Computed values

At the rev-vdW-DF2 level, the band of the rock of CH2 bonded to C and N (mixed with the rock of CH3 bonded to C; rock of CH3 bonded to N; the higher in wavenumber of 2 such; one mode per cell) at the reacting site before the step O-H* + (O)2Hf(NEtMe)2* → (O)3Hf(NEtMe)* + HNEtMe (earlier: Hf(NEtMe)4 binds at O-H and loses NEtMe as HNEtMe, then the grafted group loses NEtMe as HNEtMe to another O-H) on amorphous SiO$_2$ with 4.1 OH/nm² (1.5 nm² cell) (remark: such values missed their lab check in r2SCAN+rVV10; one small patch, and a learned potential made the glass) shows a harmonic wavenumber of 1133 cm-1.